At the DFT-PBEsol level, an ordered alloy with B substituting for 1 of 16 Ge atoms in germanium (Ge) [Fd$\bar{3}$m] (Ge$_{15}$B (F$\bar{4}$3m), uncharged cell, pure shear stress on (111) along [11$\bar{2}$], other stresses zero) (remark: not checked against measurements; earlier instabilities weren't tested) shows a τ$_{ideal}$ (true shear stress, first peak) of 5.27 GPa, a critical engineering shear strain at the stress peak of 21 % and a relative change in ideal shear strength τ$_{max}$ vs. the pure host of 11.4 %.
At the DFT (r2SCAN) level, equiatomic iron-cobalt (CoFe) [Pm$\bar{3}$m] ((110)[1$\bar{1}$1] shear loading, all other σ$_{ij}$ = 0) (remark: the same calculation in PBEsol missed its lab check) shows a τ$_{ideal}$ (true shear stress, first peak) of 13.5 GPa.
At the DFT-PBEsol level, Sn$_{5}$Cu$_{6}$ [C2/c] (η′-phase structure, axes b < c < a, β = 98°, in shear on (110) along [-110], other stresses relaxed) (remark: the same calculation in r2SCAN missed its lab check; earlier instabilities weren't tested) shows a τ$_{ideal}$ (true shear stress, first peak) of 6.21 GPa.
According to RPBE, TiO2 [P42/mnm] (rutile-type structure, in shear on (010) along [001], other stresses relaxed) (remark: the same calculation in r2SCAN missed its lab check; in r2SCAN an instability sets in before the peak) has a τ$_{ideal}$ (true shear stress, first peak) of 24.0 GPa.
At the RPBE level, Sn$_{4}$Ni$_{3}$ [C2/m] (Ni3Sn4-type structure, axes b < c < a, β = 105°, in shear on (100) along [010], other stresses relaxed) (remark: the same calculation in r2SCAN missed its lab check) shows a τ$_{ideal}$ (true shear stress, first peak) of 7.27 GPa.
At the DFT (r2SCAN) level, ruthenium monosilicide (RuSi) [Pm$\bar{3}$m] ((001)[100] shear loading, all other σ$_{ij}$ = 0) (remark: this method missed its lab check; in r2SCAN an instability sets in before the peak) shows a τ$_{ideal}$ (true shear stress, first peak) of 25.0 GPa and a theoretical shear strength normalised by the shear modulus of 0.333.
According to DFT-PBEsol, scandium trialuminide (Al$_{3}$Sc) [Pm$\bar{3}$m] (AuCu₃-type structure, shear strain on (110) in [001], with all other stresses allowed to relax) (remark: the same calculation in r2SCAN missed its lab check; in r2SCAN an instability sets in before the peak) has a τ$_{ideal}$ (true shear stress, first peak) of 17.5 GPa.
At the DFT (r2SCAN) level, indium(III) oxide (In$_{2}$O$_{3}$) [Ia$\bar{3}$] (bixbyite (Ia-3), shear system (011)[1$\bar{1}$1] with the other five stress components relaxed) (remark: this method missed its lab check; earlier instabilities weren't tested) shows a τ$_{ideal}$ (true shear stress, first peak) of 12.6 GPa.
At the r2SCAN+rVV10 level, boron nitride (BN) [P6$_{3}$/mmc] (hexagonal layered structure, (0001) plane sheared in [1$\bar{1}$00], with the other stresses fully relaxed) (remark: this method missed its lab check) shows a τ$_{ideal}$ (true shear stress, first peak) of 0.36 GPa and a theoretical shear strength normalised by the shear modulus of 0.057.
According to HSE06 on r2SCAN geometries, gallium arsenide (GaAs) [F$\bar{4}$3m] ((111)[1$\bar{1}$0] shear loading, all other σ$_{ij}$ = 0) (remark: the same calculation in r2SCAN missed its lab check; a rough estimate, from a coarse k-mesh) has an ideal shear strength τ$_{max}$ (estimated at the strain where the r2SCAN stress peaks) of 7.62 GPa.
According to DFT-PBEsol, Rh$_{2}$Si [Pnma] (Co$_{2}$Si-type cell with c > a > b, [100] shear loading on (010), otherwise stress-free) (remark: the same calculation in r2SCAN missed its lab check) has a τ$_{ideal}$ (true shear stress, first peak) of 13.5 GPa.